At the PBEsol level, the (11-20) surface of VW3CN3 [P3m1] (d_slab = 7.1 Å) shows a near-Fermi-level density of states (DOS, window half-width ≈ 0.2 eV) of 0.450 states/eV per atom.

According to PBEsol, the (100) surface of RhPt3 [I4/mmm] (d_slab = 3.9 Å) (remark: doubtful) has a near-Fermi-level density of states (DOS, window half-width ≈ 0.2 eV) of 1.436 states/eV per atom.

At the r2SCAN-L level, Ti3Sn [I4/mmm] shows a near-Fermi-level density of states (DOS, window half-width ≈ 0.2 eV) of 1.130 states/eV per atom and an average Fermi velocity of 2.246 10⁵ m/s.

At the r2SCAN level, the (100) surface of TaMo6 [I4/mmm] (6.3 Å film) (remark: doubtful: the cells may differ in a second way, such as a distortion that only some of them made, so their differences needn't come from the stated change) shows a near-Fermi-level density of states (DOS, window half-width ≈ 0.2 eV) of 0.948 states/eV per atom.